First-principles data

[DD-r2SCAN] α-aluminium oxide, Al-site P (P_Al), M_tot = 0 μ_B at q = +2, M_tot = 1 μ_B at q = +1 (remark: one charge is never the lowest (negative U); the carrier changes its orbital on the way; from an extrapolated curve; such barriers missed their lab check, and real ones can be far lower): classical capture barrier from the configuration-coordinate curves (electron capture at charge +2) = 0.04 eV
[r²SCAN] gallium mononitride, Ga-site Cr (Cr_Ga), M_tot = 3 μ_B at q = 0, M_tot = 4 μ_B at q = -1 (remark: one charge would lose its carrier to a band; such barriers missed their lab check, and real ones can be far lower): classical capture barrier from the configuration-coordinate curves (electron capture at charge 0) = 0.38 eV, Marcus capture barrier (electron capture at charge 0) = 0.37 eV, Marcus capture barrier (hole capture at charge -1) = 2.17 eV
[DD-r2SCAN] baddeleyite-type hafnium dioxide, Hf-site Cu (Cu_Hf), M_tot = 1 μ_B at q = -2, M_tot = 0 μ_B at q = -3 (remark: such barriers missed their lab check, and real ones can be far lower): classical capture barrier from the configuration-coordinate curves (electron capture at charge -2) = 0.05 eV, Marcus capture barrier (electron capture at charge -2) = 0.05 eV
[HISS] beta-trisilicon tetranitride, N-site S (S_N), N site with Si coordination number 3 and average bond distance 1.73 Å, supercell moment 1 μB for charge 0, 0 μB for charge -1 (remark: one charge is never the lowest (negative U); from an extrapolated curve; such barriers missed their lab check, and real ones can be far lower): classical capture barrier from the configuration-coordinate curves (hole capture at charge -1) = 2.44 eV
[HSE] β-gallia, vacancy–vacancy defect pair (v_O–v_O), 3-fold Ga-coordinated O site (mean distance 1.91 Å) and 3-fold Ga-coordinated O site (mean distance 1.87 Å), total magnetic moment 0 μB for q = +2 and 1 μB for q = +1 (remark: one charge is never the lowest (negative U); from an extrapolated curve; such barriers missed their lab check, and real ones can be far lower): classical capture barrier from the configuration-coordinate curves (electron capture at charge +2) = 0.05 eV, Marcus capture barrier (electron capture at charge +2) = 0.05 eV
[HISS] α-quartz silicon(IV) oxide, Ir interstitial (Ir_i), net magnetization 0 μB (q = -1), 1 μB (q = -2), metastable geometry for q = -1 (remark: such barriers missed their lab check, and real ones can be far lower): classical capture barrier from the configuration-coordinate curves (electron capture at charge -1) = 0.02 eV, Marcus capture barrier (electron capture at charge -1) = 0.04 eV
[DD-r2SCAN] indium gallium zinc oxide in P2/m, missing Ga atom (v_Ga), ordered-cation model, N↑ − N↓ equivalent to 1 μB at q = -2 and 0 μB at q = -3 (remark: one charge is never the lowest (negative U); the same atoms are lower as another defect; the carrier changes its orbital on the way; such barriers missed their lab check, and real ones can be far lower): classical capture barrier from the configuration-coordinate curves (electron capture at charge -2) = 0.02 eV, Marcus capture barrier (electron capture at charge -2) = 0.05 eV, Marcus capture barrier (hole capture at charge -3) = 0.22 eV
[r²SCAN] CuAu-I ordered InGaAs2 in P-4m2, vacancy of Ga, net spin 0 μB at charge -1 and 1 μB at charge -2 (remark: the spin is unsure; may be a broken-symmetry spin state; depends on the cell's size; such barriers missed their lab check, and real ones can be far lower): classical capture barrier from the configuration-coordinate curves (electron capture at charge -1) = 0.00 eV
[r²SCAN] elemental silicon, Re interstitial (Re_i), M_tot = 0 μ_B at q = +1, M_tot = 1 μ_B at q = 0 (remark: from an extrapolated curve; such barriers missed their lab check, and real ones can be far lower): classical capture barrier from the configuration-coordinate curves (electron capture at charge +1) = 0.86 eV
[DD-r2SCAN] ordered Hf0.5Zr0.5O2 in Pc, Hf-site W (W_Hf), M_tot = 0 μ_B at q = +2, M_tot = 1 μ_B at q = +1 (remark: from an extrapolated curve; such barriers missed their lab check, and real ones can be far lower): classical capture barrier from the configuration-coordinate curves (electron capture at charge +2) = 1.21 eV
[DD-r2SCAN] bixbyite In2O3 in Ia-3, Ni on In's site, on the In site with 6 O neighbours at a mean 2.18 Å, net spin 0 μB at charge +1 and 1 μB at charge 0 (remark: a lower electronic state was found; the host also self-traps holes; such barriers missed their lab check, and real ones can be far lower): classical capture barrier from the configuration-coordinate curves (hole capture at charge 0) = 0.00 eV, Marcus capture barrier (hole capture at charge 0) = 0.00 eV
[r²SCAN] monoclinic zirconium oxide, Zr-site Rh (Rh_Zr), M_tot = 1 μ_B at q = 0, M_tot = 0 μ_B at q = -1 (remark: the host also self-traps holes; such barriers missed their lab check, and real ones can be far lower): classical capture barrier from the configuration-coordinate curves (hole capture at charge -1) = 0.20 eV, Marcus capture barrier (hole capture at charge -1) = 0.13 eV
[HISS] 4H-carborundum, C-site Cl (Cl_C), C_h site, net magnetic moment 0 μB when the charge is +1 and 1 μB when it is 0 (remark: the spin is unsure; from an extrapolated curve; such barriers missed their lab check, and real ones can be far lower): classical capture barrier from the configuration-coordinate curves (electron capture at charge +1) = 0.01 eV
[HSE] zinc-blende SiGe in F-43m, interstitial Si, an ordered alloy, net spin 0 μB at charge +2 and 1 μB at charge +1 (remark: it has rearranged away from the named sites; one charge is never the lowest (negative U); one vibration describes it poorly; such barriers missed their lab check, and real ones can be far lower): classical capture barrier from the configuration-coordinate curves (hole capture at charge +1) = 0.01 eV